fluorinated α-Al2O3(0001) with 10.2×10¹⁴ F/cm², top Al atom (originally bonded to 3 F and 3 O) carrying 3 SCH3 (the surface has 3 F fewer), on a reconstructed surface, cell area 1.37 nm² by r2SCAN+rVV10 (remark: a state may be metastable; the surface has many rebuilt forms, and lower ones may exist) -> Bader charge of the Al atom 2.48 e, Σq_Bader over the ligands -2.25 e, Δz(Al), outward positive 0.15 Å, shortest aluminum–surface bond length 1.88 Å, N_b(Al–surface), remaining 3
clean GaP(110), reaction Al (adatom) + Ga (top layer) → Al (top layer) + Ga (adatom) (incorporation of an adatom), 1.25 nm² cell by r2SCAN+rVV10 -> net Bader charge of the Al adatom 1.38 e, Bader charge of the Al atom in the top layer 2.09 e